HSE06+D3 run on As₂OS₂ [P2₁/c] finished: formation energy per atom = -0.4 eV per atom
r2SCAN meta-GGA run on Au₄Ti₄N₃ [R3̄m] finished: formation energy per atom = -1.2 eV per atom